compound & theory & remark & reaction energy with each species adsorbed separately [eV] \\
\hline
surface step CH$_{2}$C(C)CHO* + O* → CH$_{2}$C(C)CO* + OH* on the (10-15) face of ruthenium & RPBE//rev-vdW-DF2 & not checked against measurements & 0.52 \\